Calculated properties

formula	space group	theory	remark	result
Hf2CoGe2	C2/m	r2SCAN	metallic, and in good metals electrons carry most of the heat	longitudinal sound velocity vL 4.74 km/s; sound velocity vT (shear mode) 2.54 km/s; mean sound velocity vm 2.84 km/s; Debye temp. 333 K; lower limit of lattice thermal conductivity 0.85 W/(m·K)
C₂₆H₃₆Cd₂N₂S₆	P1̄, triclinic	r2SCAN+rVV10	-	calculated E_gap 2.9 eV
NiPd4Cu	P4/mmm	r2SCAN	-	saturation magnetisation μ_0M_s 0.26 T; spin polarization ratio at the Fermi level -49 %
ZnBaGe	P6₃/mmc, hexagonal	r2SCAN	-	plasma frequency 1.85 eV; vF,rms 4.67 ×10⁵ m/s; ρλ 70.7 ×10⁻¹⁶ Ω m²; lowest plasma frequency ωp 1.07 eV; largest principal value of ωp 2.13 eV; best-axis ρλ 55.1 ×10⁻¹⁶ Ω m²
Ca2As3	P2/c	r2SCAN	-	average Bader charge of Ca 1.43 e; average Bader charge of As -0.95 e
Sn₂Y₅Ge₂	Cmce, orthorhombic	r2SCAN	-	product of resistivity and electron mean free path along the least favourable axis 61.4 ×10⁻¹⁶ Ω m²
Rh₅RbS₈	C2/m, monoclinic	HSE06	-	calculated E_gap 1.4 eV
lithium triniobate (LiNb₃O₈)	Cmcm, orthorhombic	r2SCAN	elastically unstable	elastic stiffness constant C11 225 GPa; elastic stiffness constant C12 54.0 GPa; elastic stiffness constant C13 60.9 GPa; elastic stiffness constant C22 143 GPa; elastic stiffness constant C23 89.3 GPa; elastic stiffness constant C33 170 GPa